NiN on Al-terminated NiAl(100) by rev-vdW-DF2 → net Bader charge of the adsorbate -2.46 e, adsorption-induced work function change at a coverage of one adsorbate per 1.0 nm² 0.25 eV, maximum harmonic vibrational wavenumber of the adsorbate 604 cm^-1
SiMe2(NMe2)2 adsorbed on bare Pt(111), molecularly adsorbed at 0.94 per nm² by r2SCAN+rVV10 → net Bader charge of the adsorbate 0.39 e, ΔΦ -2.28 eV
ZrCl4 adsorbed on bare anatase TiO2(001), coverage 0.78 per nm², intact by r2SCAN+rVV10 (remark: the real surface's reconstruction is left out; the surface is metastable, as it has a lower form; a bond of the surface opens) → net Bader charge of the adsorbate 0.02 e, adsorption-induced vacuum level shift 1.26 eV
CO on GaAs(100)-(2×2) capped by As-S mixed dimers, molecularly adsorbed at 0.78 per nm² by r2SCAN+rVV10 (remark: a bond of the surface opens) → net Bader charge of the adsorbate -0.29 e, adsorption-induced vacuum level shift -0.03 eV
Cl-precovered Mo(110) (8.9 Cl per nm²) with adsorbed CH₂CH₂I, surface cell area 1.12 nm² by rev-vdW-DF2 (remark: the layer rearranges into a higher form than its reference, and a lower one may exist) → net Bader charge of the adsorbate -0.42 e, Δφ on adsorption 0.39 eV, maximum harmonic vibrational wavenumber of the adsorbate 3115 cm^-1
hexafluoroacetylacetone (enol) adsorbed on amorphous Al2O3 with 7.2 F per nm², coverage 0.90 per nm², intact by r2SCAN+rVV10 (remark: one small patch, and a learned potential made the glass; the surface is metastable, as it has a lower form) → net Bader charge of the adsorbate -0.04 e, adsorption-induced vacuum level shift -0.72 eV
Sc(Me-amd)Cp2 adsorbed on Al/Sc-terminated Al3Sc(111) precovered with 3.4 C2H5 per nm², 2.03 nm² cell, Me-amd: N,N'-dimethylacetamidinate by rev-vdW-DF2 → net Bader charge of the adsorbate -0.03 e, Δφ on adsorption 0.08 eV, maximum harmonic vibrational wavenumber of the adsorbate 3149 cm^-1
pyridine adsorbed on α-cristobalite SiO2(101) with 4.9 NH2 per nm², coverage 0.61 per nm², intact by r2SCAN+rVV10 (remark: the surface is metastable, as it has a lower form) → net Bader charge of the adsorbate 0.02 e, adsorption-induced vacuum level shift -0.14 eV
atomic I adsorbed on Si-terminated PtSi(011) (axes b < a < c) precovered with 15.8 Si per nm², 1.58 nm² cell by rev-vdW-DF2 (remark: the surface itself rearranges; the layer rearranges into a lower form than its reference; the search may have missed a lower arrangement of the layer) → net Bader charge of the adsorbate -0.47 e, Δφ on adsorption 0.17 eV, maximum harmonic vibrational wavenumber of the adsorbate 142 cm^-1
cyclo[CH₂CH₂CH₂CHCH₂CH₂CHCH]* on Ir(100) by rev-vdW-DF2 → net Bader charge of the adsorbate -0.10 e, adsorption-induced work function change at a coverage of one adsorbate per 1.19 nm² -1.08 eV, maximum harmonic vibrational wavenumber of the adsorbate 2952 cm^-1
Rh(CH2CHCHCH)Cp adsorbed on Rh(100) by rev-vdW-DF2 (remark: an adsorbate's ring lies on the surface, and has nearly left its metal) → net Bader charge of the adsorbate -0.44 e, adsorption-induced work function change at a coverage of one adsorbate per 1.82 nm² -0.80 eV, maximum harmonic vibrational wavenumber of the adsorbate 3069 cm^-1
Al(CH3)3 adsorbed on Ru(0001) precovered with 11.8 F per nm², 1.02 nm² cell by rev-vdW-DF2 (remark: it may split as it lands) → net Bader charge of the adsorbate 0.95 e, Δφ on adsorption -1.38 eV, maximum harmonic vibrational wavenumber of the adsorbate 3015 cm^-1
SiHMe3 adsorbed on hydroxylated β-Ga2O3(010), with 5.8 terminal OH and 5.8 bridging OH per nm², molecularly adsorbed at 0.73 per nm² by r2SCAN+rVV10 → net Bader charge of the adsorbate 0.05 e, adsorption-induced vacuum level shift -0.30 eV
RuCl* on Al/Ru-terminated RuAl(110) by rev-vdW-DF2 → net Bader charge of the adsorbate -0.82 e, adsorption-induced work function change at a coverage of one adsorbate per 1.01 nm² 0.61 eV, maximum harmonic vibrational wavenumber of the adsorbate 389 cm^-1
ClF₃ on chlorinated monoclinic HfO₂(-111) with 2.3 terminal and 6.9 bridging Cl per nm², molecularly adsorbed at 0.76 per nm² by r2SCAN+rVV10 (remark: partly dissociated, with a bond stretched by over 18%; at best metastable, as a reacted form is lower in r2SCAN+rVV10) → net Bader charge of the adsorbate -0.27 e, adsorption-induced vacuum level shift -0.17 eV
Co(CO)₄ adsorbed on the Si-terminated CoSi₂(111) surface pre-covered by 5.4 Co nm⁻², surface cell area 1.12 nm² by rev-vdW-DF2 (remark: an adsorbed state may be short-lived; it may split as it lands) → net Bader charge of the adsorbate -0.73 e, Δφ on adsorption 0.65 eV, maximum harmonic vibrational wavenumber of the adsorbate 2037 cm^-1
RuCl₄ adsorbed on Ru/Si-terminated CsCl-type RuSi(110) precovered with 14.4 Si per nm², surface cell area 0.97 nm² by rev-vdW-DF2 → net Bader charge of the adsorbate -1.79 e, Δφ on adsorption 0.89 eV, maximum harmonic vibrational wavenumber of the adsorbate 314 cm^-1
SiH2Cl adsorbed on Si-terminated Mo3Si(110) precovered with 7.4 Br per nm², 1.35 nm² cell by rev-vdW-DF2 → net Bader charge of the adsorbate 0.01 e, Δφ on adsorption -0.09 eV, maximum harmonic vibrational wavenumber of the adsorbate 2262 cm^-1
trisilylamine adsorbed on fluorinated bixbyite In2O3(111), with 3.4 bridging F per nm², coverage 0.56 per nm², intact by r2SCAN+rVV10 (remark: at best metastable, as a reacted form is lower in r2SCAN+rVV10; a bond of the surface opens) → net Bader charge of the adsorbate 0.28 e, adsorption-induced vacuum level shift -0.23 eV
SiH3Cl adsorbed on Ni/Si-terminated NiSi(111) precovered with 0.6 iPr-dad per nm², 1.54 nm² cell, iPr-dad: 1,4-diisopropyl-1,4-diazabutadiene by rev-vdW-DF2 (remark: an adsorbed state may be short-lived) → net Bader charge of the adsorbate -0.06 e, Δφ on adsorption 0.30 eV, maximum harmonic vibrational wavenumber of the adsorbate 2195 cm^-1
SiF3 adsorbed on Si-terminated IrSi(011) (axes b < a < c) precovered with 5.1 Cl per nm², 1.57 nm² cell by rev-vdW-DF2 → net Bader charge of the adsorbate 0.26 e, Δφ on adsorption 0.15 eV, maximum harmonic vibrational wavenumber of the adsorbate 880 cm^-1
H₂ on the Co/Si-terminated (100) surface of CoSi at an initial Cl coverage of 8.5 atoms nm⁻², surface cell area 1.17 nm² by rev-vdW-DF2 (remark: the surface itself rearranges) → net Bader charge of the adsorbate 0.02 e, Δφ on adsorption 0.02 eV, maximum harmonic vibrational wavenumber of the adsorbate 2965 cm^-1
CH adsorbed on Si-terminated MnP-type RhSi(011) (axes b < a < c) precovered with 12.6 Si per nm², 1.58 nm² cell by rev-vdW-DF2 (remark: the search may have missed a lower arrangement of the layer) → net Bader charge of the adsorbate -1.95 e, Δφ on adsorption -0.05 eV, maximum harmonic vibrational wavenumber of the adsorbate 2967 cm^-1
SiH₃N(CH₃)₂ on Si-terminated tetragonal MoSi₂(112) in the presence of preadsorbed fluorine (14.5 × 10¹⁴ atoms/cm²), surface cell area 1.24 nm² by rev-vdW-DF2 (remark: the surface itself rearranges; the layer has a lower arrangement that the search missed; may include a further rebuilding of the surface) → net Bader charge of the adsorbate 0.26 e, Δφ on adsorption -1.23 eV, maximum harmonic vibrational wavenumber of the adsorbate 3037 cm^-1